{"formula": "cubic Ba2CaFeO6(110) surface", "sg": "Fm-3m", "case": "thickness t = 5.8 Å", "xc": "PBEsol", "highest spin moment of any atom [μB]": 1.515}
{"formula": "body-centered cubic Au(311) surface", "case": "thickness t = 12.2 Å", "lab value": "Au (phase not stated): work function = 5.1 eV (measured in UHV)", "xc": "r2SCAN", "WF [eV]": 5.2}
{"formula": "Ti3Co2Pd2As4", "sg": "Pm", "case": "Ir substituting for Pd (10-fold site), 1 in 6", "xc": "HSE03", "density of states within about 0.4 eV of the Fermi energy [states/eV per atom]": 0.427}
{"formula": "tetragonal Sr2Au4CuSi3", "sg": "P-4m2", "case": "Au-site Ni (site 2 of 3), substitution level 1/12", "xc": "PBEsol", "remark": "doubtful: it relaxed to a cell whose proportions differ from the given one's by over 8%", "density of states within about 0.4 eV of the Fermi energy [states/eV per atom]": 0.373}
{"formula": "tetragonal Ru2NiAl3(110) surface", "sg": "P4/mmm", "case": "thickness t = 8.4 Å", "xc": "WC", "remark": "doubtful: it includes the strain energy of another functional's geometry", "surface energy per unit area [J m-2]": 2.4}
{"formula": "Mn2Co4AlSn", "sg": "C2/m", "xc": "PBEsol", "density of states within about 0.4 eV of the Fermi energy [states/eV per atom]": 0.550, "spin polarization ratio near the Fermi energy [%]": 58.30, "highest spin moment of any atom [μB]": 2.833}
{"formula": "W2MoS4Te2", "case": "isolated sheet", "xc": "SCAN", "remark": "doubtful", "valence band maximum below the vacuum level [eV]": 4.8}
{"formula": "monoclinic BaSiSe3", "sg": "C2/m", "xc": "PBEsol", "theoretical direct gap E_g,dir [eV]": 2.092}
{"formula": "monoclinic Ag2Se2S", "sg": "C2/m", "xc": "PBEsol", "density of states within about 0.4 eV of the Fermi energy [states/eV per atom]": 0.377}
{"formula": "rhombohedral BeZn4S3Te2", "sg": "R3m", "case": "Zn-site Ag (site 3 of 4), doped with 25% silver", "xc": "PBEsol", "remark": "doubtful", "total spin magnetic moment of the cell [μB]": 0.101, "highest spin moment of any atom [μB]": 0.047}
{"formula": "zinc blende HgSe", "case": "Hg-site B, doped with 25% boron", "xc": "HSE06", "theoretical energy gap between occupied and unoccupied states [eV]": 0.000}
{"formula": "CrCo5", "sg": "C2/m", "case": "(100) surface, 3.7 Å film", "xc": "PBEsol+DMFT", "largest persistent d-electron local moment in the paramagnet [μB]": 0.859, "highest instantaneous on-site magnetic moment of the d electrons [μB]": 2.339, "QP mass enhancement": 2.361}
{"formula": "Sc2C", "sg": "P-3m1", "case": "(11-20) surface, 8.2 Å film", "xc": "r2SCAN", "nearest-neighbor distance averaged over all atoms [Å]": 2.172, "separation of the film's two opposite outermost atomic planes [Å]": 6.488, "minimum atomic pair distance r_min [Å]": 2.121}
{"formula": "orthorhombic LuSBr", "sg": "Pmmn", "case": "neutral S vacancy defect, 24-atom cell, μ_i = μ_i(pure element)", "xc": "r2SCAN+rVV10", "defect formation enthalpy ΔH_f [eV]": 5.3}
{"formula": "monoclinic ordered In0.75Al0.25Sb", "sg": "Pm", "case": "neutral Al vacancy defect, 32-atom cell, μ_i = μ_i(pure element)", "xc": "LDA", "remark": "doubtful: it includes the strain energy of another functional's geometry", "defect formation enthalpy ΔH_f [eV]": 2.6}
{"formula": "triclinic SrAu3Sn2", "sg": "P-1", "xc": "r2SCAN", "density of states within about 0.4 eV of the Fermi energy [states/eV per atom]": 0.316}
{"formula": "Bi2Si3O9", "sg": "P63/m", "case": "Sr substituting for Bi, 1 in 4", "xc": "MN15-L", "total spin magnetic moment of the cell [μB]": 1, "highest spin moment of any atom [μB]": 0.280}
{"formula": "Ga3B2NP4", "sg": "R3m", "case": "(11-20) surface, 6.9 Å film", "xc": "HISS+SOC", "theoretical direct gap E_g,dir [eV]": 2.159}
{"formula": "cubic Y6Al2N", "sg": "Fm-3m", "xc": "HSE06", "remark": "doubtful: it includes the strain energy of another functional's geometry", "ΔE_f [eV/atom]": -0.6}
{"formula": "Sr2Mg2SiGe", "sg": "P4mm", "xc": "vdW-DF3-opt1", "density of states within about 0.4 eV of the Fermi energy [states/eV per atom]": 0.158}
{"formula": "keatite (SiO2)", "sg": "P43212", "lab value": "SiO2 (phase not stated): formation enthalpy = -910.7 kJ/mol (298 K)", "xc": "PBEsol", "ΔE_f [eV/atom]": -2.8}
{"formula": "Cs2Li2TiO4", "sg": "P-1", "case": "As substituting for O (site 2 of 4), 1 in 16", "xc": "PBEsol", "total spin magnetic moment of the cell [μB]": 1, "highest spin moment of any atom [μB]": 0.424}
{"formula": "cubic ZrAu2Al", "sg": "Fm-3m", "xc": "LDA", "remark": "doubtful", "density of states within about 0.2 eV of the Fermi energy [states/eV per atom]": 0.352}
{"formula": "tetragonal Ca2PdCu4Ge3", "sg": "P-4m2", "case": "neutral Ge interstitial, 30-atom supercell", "xc": "HSE06", "density of states within about 0.4 eV of the Fermi energy [states/eV per atom]": 0.302}